{"formula": "tetragonal MgAg2SiSe4", "sg": "I-4", "xc": "PET-MAD-S 1.6 (machine-learned potential)", "bulk modulus B [GPa]": 50}
{"formula": "tetragonal AuCuHgGeS4", "sg": "I-4", "xc": "HSE06", "theoretical minimum direct band gap [eV]": 0.731, "orientationally averaged effective hole mass (harmonic average) [m_e]": 0.270}
{"formula": "orthorhombic ordered Sn0.3Si0.7", "sg": "Imm2", "xc": "r2SCAN", "V/N [Å^3/atom]": 24.1}
{"formula": "monoclinic ScInAl2N4 (scandium indium aluminum nitride)", "sg": "P2/m", "case": "-1% biaxial strain in the (001) plane", "xc": "M06", "theoretical bandgap energy [eV]": 3.84}
{"formula": "CaPtPb2O6", "sg": "Cmmm", "case": "at 2.5 GPa", "xc": "HSE06", "V/N [Å^3/atom]": 13.6}
{"formula": "trigonal V2PdAgS4 (vanadium palladium silver sulfide)", "sg": "P-3m1", "xc": "PBEsol", "remark": "doubtful", "electrical resistivity at 300 K [μΩ cm]": 73.1}
{"formula": "orthorhombic intermetallic MgCdInBi", "sg": "Pmmm", "case": "-0.8% uniaxial strain along [001]", "xc": "r2SCAN", "frequency of the lowest Γ-point optical mode (negative values denote imaginary frequencies) [cm^-1]": -40.91}
{"formula": "TaNbInC", "sg": "P-3m1", "xc": "rev-vdW-DF2", "density of states within about 0.2 eV of the Fermi energy [states/eV per atom]": 0.435}